Formula & Symmetry & Case & Method & Remark & Result \\
\hline
Pb6S2SeTe3 & C2/m & +1.5% biaxial strain in the (001) plane & r2SCAN meta-GGA & - & median energy of optical transitions 2.599 eV; ΔE vs. the undeformed cell 2.954 meV/atom; mean in-plane stress (negative in compression) 1.023 GPa \\
trigonal PbMg2Cl6 & #162 & +3.38% [1-100]/[11-20] shear strain & DFT-LDA & - & median energy of optical transitions 8.424 eV; ΔE vs. the undeformed cell 1.441 meV/atom; shear stress σ_s 0.576 GPa \\
orthorhombic InAl3As3P & #38 & +4.5% [100]/[001] shear strain & HSE06+BSE & - & median energy of optical transitions 4.292 eV \\
Y5AgSe8 & I-4 & - & MS2 & - & median energy of optical transitions 4.546 eV \\
monoclinic SrBiO3 & #14 & biaxially strained by +3% in the (010) plane, cell otherwise fixed & mBJ & - & median energy of optical transitions 3.883 eV \\
monoclinic MgZnTiO4 & #8 & - & r2SCAN meta-GGA & - & median energy of optical transitions 6.728 eV \\
rhombohedral LiBi2NbO6 & #146 & ordered, space group R3, 40% unlike pairs & HSE06 hybrid DFT & doubtful: a label or description may not fit the structure that was computed & median energy of optical transitions 6.823 eV \\
rocksaline MgMoN2 & - & +1.5% [11-20]/[0001] shear strain & mTASK & - & median energy of optical transitions 5.426 eV \\